{"formula": "trigonal Zr₂NH₃", "sg": "P3̄m1", "xc": "DFT-r2SCAN", "net magnetic moment μ [μ_B/atom]": 0.00}
{"formula": "orthorhombic Li₂ZnGeS₄", "sg": "Pmn2₁", "xc": "DFT-HSE06", "calculated smallest direct band-gap energy Eg,dir [eV]": 3.42, "observed": "Li2ZnGeS4 (β, monoclinic, Pc): band gap 3.49 eV"}
{"formula": "triclinic NaI₃Br₃", "sg": "P1", "xc": "r²SCAN+rVV10", "density [g/cm3]": 4.36, "energy of cohesion [eV/atom]": 1.96}
{"formula": "tetragonal LaSbS", "sg": "I4/mmm", "xc": "DFT-r2SCAN", "calculated bandgap energy [eV]": 0.00}